Calculations on a sheet of Zr2S3Se (+1.6% biaxial strain in its plane) with hybrid DFT (HSE06) yield an ionization potential (IP) of 7.31 eV. With r2SCAN+D3(BJ), we obtain for a sheet of Sb2SeTe2 (-1.5% uniaxial strain along a shortest lattice vector) (remark: doubtful) an ionization potential (IP) of 5.04 eV. Calculations on a 2D sheet of V2MoReSeS7 with HSEsol (remark: doubtful) yield an ionization potential (IP) of 6.02 eV. Calculations on a 2D sheet of Mo2S3Se (+2% biaxial strain in its plane) with SCAN (remark: doubtful) yield an ionization potential (IP) of 6.08 eV.